DFT results

Q: What does HSE06@PBE give for HfSn3O8 (P-4m2) (under an applied pressure of 8 GPa)?
A: The computed band gap is 2.82 eV.

Task: estimate the HSE06@PBE result for InBAsP (Pmn2_1) (-2.4% biaxial strain in (001), no Poisson relaxation).
Answer: computed band gap 0.83 eV